DFT results

At the r²SCAN level, an In atom (with a share of the trapped electrons; neighbours O at 2.11, 2.15, 2.17 and 2.23 Å; nearest metal In at 2.93 Å; 2.76 Å from the defect) at interstitial H (charge -1; as a hydroxyl; nearest metals In at 2.5 Å, In at 2.7 Å, In at 2.8 Å, Ga at 2.8 Å and Ga at 2.9 Å) in amorphous In-Ga-Zn-O (In:Ga:Zn = 10:1:1) (remark: a learned potential made the glass; it may ionize in a larger cell; metals trap two of the electrons, and in HSE06 such forms are almost never as stable as charge +1) shows a Δns in the atomic sphere relative to the same atom without the defect of 0.09.
According to LAK on r2SCAN geometries, InP (F-43m) with N on 6.25% of the P sites (1.2×10²¹ cm⁻³) (periodic array of neutral dopants, at the undoped r2SCAN+rVV10 lattice, no spin-orbit coupling) (remark: not checked against measurements) has an energy of the lowest split conduction-band-edge level in the doped crystal relative to the undoped edge of -0.672 eV, a spectral weight of the lowest level formed by splitting of the conduction band edge Ec of 74 %, a ΔEC on doping, 2nd-lowest sublevel of the split edge of 0.871 eV, a spectral weight of the second-lowest level of the split conduction band edge of 15 %, a doping-induced shift of the third-lowest sublevel of the split conduction band edge of 1.488 eV and a weight of the third-lowest level split from the CBM of 9 %.
At the rev-vdW-DF2 on r2SCAN+rVV10 geometries level, isolated Nb atom on a suspended pristine 1T-PtS2 monolayer (remark: not checked against measurements; at its deepest site the atom has taken the place of one Pt, which it pushed off) shows a trans-sheet penetration energy barrier measured from the deepest adsorption or binding site of 2.18 eV.
According to rev-vdW-DF2, Re 4-atom cluster on α-cristobalite SiO2(101) with 4.9 F per square nanometre (unreacted with the surface) (remark: the same calculation in r2SCAN+rVV10 missed its lab check; rests on an intact structure that is metastable against reacting with the surface) has a ΔE(upright or heaped − flat-lying) of -0.03 eV.